{"formula": "MoW3Se6Te2", "case": "freestanding sheet, +2% in-plane uniaxial strain perpendicular to the shortest lattice vector, other dimensions fixed", "xc": "DFT (PBEsol)", "energy relative to the unstrained structure [meV per atom]": 4.107, "uniaxial stress (tension positive) [N/m]": 2.203}